β′-Mg9Si5, Mn-on-Si substitution (site 3 of 3), site fraction 1/10 by HISS -> DOS near E_F (about ±0.4 eV) 0.123 states/eV per atom, spin polarisation in the vicinity of the Fermi level -19.88 %, total magnetization of the cell 4.958 μB, maximum local spin moment 4.798 μB
Al1 As4 Ga4 Sb1 (R3m) by hybrid DFT (HSE06) -> calculated largest eigenvalue gap in the neighborhood of the Fermi level 0.517 eV, calculated occupied-unoccupied gap 0.517 eV
zirconium cobalt phosphide ZrCo2P2 (P-3m1), (11-20) slab, thickness t = 3.6 Å by hybrid DFT (HSE06) -> calculated band gap 0.00 eV
B1 Hf4 In2 N1 (P-3m1), Pb-on-In substitution, site fraction 1/8 by DFT (PBEsol) -> ΔE_sub 0.10 eV
calcium tungstate (P2/c), Ag-on-Ca substitution, site fraction 1/4 by v2-sregTM -> total magnetization of the cell 0.999 μB, maximum local spin moment 0.445 μB
CoIr3In8 (P422) by MACE-MPA-0 (machine-learned potential) -> transverse sound velocity v_t of the polycrystalline aggregate 1.949 km/s, Debye characteristic temperature from elastic data 236.4 K
two-layer pseudowollastonite (CaSiO3) (C2/c), Sb substituting for Si (site 1 of 2), 1 in 6 by OFR2 -> calculated occupied-unoccupied gap 0.887 eV
manganese tin germanide Mn3SnGe2 (P6/mmm) by DFT (PBEsol) -> DOS near E_F (about ±0.4 eV) 0.608 states/eV per atom, spin polarisation in the vicinity of the Fermi level -7.33 %, maximum local spin moment 2.002 μB
hafnium titanium nitride Hf6TiN7 (R-3m), Zr-on-Hf substitution (site 1 of 3), x_Zr = 16.7% by vdW-DF-cx -> DOS near E_F (about ±0.4 eV) 0.322 states/eV per atom
(1 0 0)-oriented intermetallic CoNi3 surface (Imm2), thickness t = 7.3 Å by DFT (r2SCAN) -> DOS near E_F (about ±0.2 eV) 0.981 states/eV per atom, spin polarisation in the vicinity of the Fermi level -68.55 %, maximum local spin moment 2.161 μB
Mg4 Se1 Te3 (Amm2) by PET-OMAD-S+D3(BJ) (machine-learned potential) -> mean atomic volume 30.2 Å³/atom
intermetallic BaMgAu (P31m), neutral antisite Mg on the Ba sublattice, 27-atom supercell by DFT (r2SCAN) -> DOS near E_F (about ±0.4 eV) 0.604 states/eV per atom